First-principles data

## a-SiO2 (4.1 OH/nm²), C atom (in a molecule with no bond to the surface; bonded to H, 2 C and Hf; one of 10 alike) of intact adsorbed HfCp2Cl2, surface coverage 0.69 nm⁻²
r2SCAN on r2SCAN+rVV10 geometries results
remark: one small patch, and a learned potential made the glass; the surface is metastable, as it has a lower form
Bader charge of C (ground state): -0.08 e
Bader charge of C (with the core hole, counting its charge): -1.32 e
adsorbate's gain of Bader electrons with the core hole (which overstates the charge transfer): 0.05
range of the initial-state C 1s shifts over the like atoms (highest less lowest): 0.15 eV

## bare Rh(111), C atom (bonded to 3 H and Al) of intact adsorbed AlMe3, coverage 1.01 per nm²
r2SCAN on r2SCAN+rVV10 geometries results
Bader charge of C (ground state): -0.72 e
Bader charge of C (with the core hole, counting its charge): -1.36 e
adsorbate's gain of Bader electrons with the core hole (which overstates the charge transfer): 0.53

## bare a-InGaZnO4, C atom (in CH3Zn; bonded to 3 H and Zn) of reacted ZnMe2 (split into CH3Zn (on O) and CH3 (on In)), surface coverage 0.86 nm⁻²
r2SCAN on r2SCAN+rVV10 geometries results
remark: one small patch, and a learned potential made the glass; other products may be lower
Bader charge of C (ground state): -0.24 e
Bader charge of C (with the core hole, counting its charge): -1.18 e
adsorbate's gain of Bader electrons with the core hole (which overstates the charge transfer): 0.18

## Si(100)-(2×1), with one H on each dimer atom, C atom (in C6H18N3Zr; bonded to 3 H and N; one of 6 alike) of the adsorbed product of the step Si-H* + Zr(NMe2)4 → Si-Zr(NMe2)3* + HNMe2, coverage 0.85 per nm²
r2SCAN on r2SCAN+rVV10 geometries results
remark: the product may have lower forms
Bader charge of C (ground state): 0.40 e
Bader charge of C (with the core hole, counting its charge): -0.74 e
adsorbate's gain of Bader electrons with the core hole (which overstates the charge transfer): 0.17
range of the initial-state C 1s shifts over the like atoms (highest less lowest): 0.23 eV